{"compound": "HfZr2Ga2", "space_group": "P4/mbm", "method": "BLYP", "remark": "doubtful: it includes the strain energy of another functional's geometry", "E_form [eV per atom]": -0.4}
{"compound": "tetragonal intermetallic ZrAu₂", "space_group": "I4/mmm", "method": "r²SCAN", "E_form [eV per atom]": -0.6}